caesium oxide (Cs2O) (space group Fm-3m, cubic)
functional: HSE06+BSE
binding energy of the first direct exciton: 0.471 eV
lowest bright exciton energy: 2.385 eV

Zn2Sn2S3Se (space group R3m, rhombohedral)
functional: GW (G₀W₀@r²SCAN)
computed bandgap energy: 0.68 eV

BaRhAl6 (space group P4/mmm, tetragonal)
functional: r2SCAN
resistivity ρ at 300 K: 17.1 uOhm cm

hcp cadmium metal, at a pressure of 3 GPa
functional: HSE06
computed bandgap energy: 0.00 eV
expt.: Cd (P63/mmc) at ambient pressure: band gap = 0 eV (a metal, no gap)

HfSi3O8 (space group Immm, orthorhombic)
functional: PBEsol
ΘD (elastic): 790.9 K

La2Cu2SbP (space group P-6m2, hexagonal)
functional: PBEsol
compression modulus: 93 GPa

Mg2In2S2Se3 (space group P-3m1, trigonal)
functional: rVV10
stiffness matrix element C13: 17.41 GPa
stiffness matrix element C33: 62.51 GPa
stiffness matrix element C44: 10.24 GPa
ν (Hill average): 0.307

MgYCuGa (space group F-43m, cubic)
functional: LDA
atomic volume: 17.8 Å^3/atom

ordered Ge0.75Si0.25 (space group R3m, rhombohedral), ε_biax = +2% in the (0001) plane
functional: AM05
atomic volume: 23.1 Å^3/atom

Mg2CdZn2Se5 (space group R3m, rhombohedral), ε_biax = +0.5% in the (0001) plane
functional: r2SCAN
a: 4.165 Å
lattice parameter c: 50.87 Å
density: 4.476 g/cc
mean NN distance: 2.518 Å
minimum first-shell distance around Se: 2.450 Å
largest Se–ligand distance in the first coordination shell: 2.644 Å

B4PAsSb2 (space group Amm2, orthorhombic)
functional: PBEsol
lowest optical phonon frequency at Γ (imaginary shown as negative): 94.33 1/cm

MgCdSn2P4 (space group I-4, tetragonal)
functional: DD-RSH-CAM
computed lowest direct band-gap energy E_dir: 1.555 eV

KLaTl2I6 (space group R3, rhombohedral)
functional: MS1
E_f: -1.31 eV/atom

SrBrI (space group P4/nmm, tetragonal)
functional: PBEsol
E_f: -2.09 eV/atom

HfNb3CN3 (space group Pm-3m, cubic)
functional: r2SCAN
remark: without LO-TO splitting
highest optical phonon frequency at Γ: 546 1/cm

V3S2Se3Te (space group Cm, monoclinic)
functional: HSE06+D3(BJ)
largest on-site spin moment: 1.242 Bohr magnetons

Ga4As2PSb (space group I-4, tetragonal)
functional: PET-OMAD-S+D3(BJ) (machine-learned potential)
atomic volume: 22.6 Å^3/atom

Ni2CuPb (space group I4/mmm)
functional: vdW-DF3-opt2
atomic volume: 13.8 Å^3/atom

ZrTa2Ru6In3 (space group Cmmm)
functional: MACE-MPA-0 (machine-learned potential)
compression modulus: 188 GPa

Zn5Ga2S8 (space group I-4m2, tetragonal)
functional: r2SCAN
electron band mass: 0.22 m0

La3In2 (space group Immm, orthorhombic)
functional: PET-OMat-S (machine-learned potential)
compression modulus: 38 GPa

Ca3PbS4 (space group P4/mmm, tetragonal)
functional: PET-OMat-S (machine-learned potential)
atomic volume: 24.4 Å^3/atom

AgCdInS3 (space group Cm, monoclinic)
functional: r2SCAN
remark: without LO-TO splitting
highest optical phonon frequency at Γ: 335 1/cm

TiPdAu (space group I4mm, tetragonal)
functional: MACE-MPA-0 (machine-learned potential)
atomic volume: 16.4 Å^3/atom